Er2Rh5Zn3 (R-3m) / DFT (r2SCAN) / volume per atom 15.5 Å³ per atom
Rb2NaInSb2 (Ibam) / DFT (PBE) / volume per atom 37.9 Å³ per atom